Calculated properties

A surface Ga atom (bonded to 3 O, and to N of the adsorbate; 1.0 Å below the adsorbate-free surface's top heavy atom) beside reacted Ta(NMe2)5 (turned into C10H31N5Ta (with H from the slab, on Ga and O)) on amorphous InGaZnO4 with 6.9 OH per nm² (coverage 0.86 per nm²) was studied in HSE06 ΔSCF on r2SCAN+rVV10 geometries (remark: its lab check passed, but had no case like this; one small patch, and a learned potential made the glass; the surface is metastable, as it has a lower form; its calibration, in a metal, may not carry over; other products may be lower), where its Ga 2p3/2 core-electron binding energy (CEBE) from the adsorbate-free substrate's vacuum level on a scale anchored to one measured line equals 1122.18 eV.
A surface Ga atom (bonded to 4 N; 2.6 Å below the surface's top heavy atom; one of 6 alike) of GaN(10-10), with one OH on each top Ga and one H on each top N was studied in HSE06 ΔSCF on r2SCAN+rVV10 geometries (remark: its lab check passed, but had no case like this; its calibration, in a metal, may not carry over), where its binding energy Eb of the gallium 2p3/2 level with respect to the vacuum level on a scale anchored to one measured peak equals 1122.46 eV.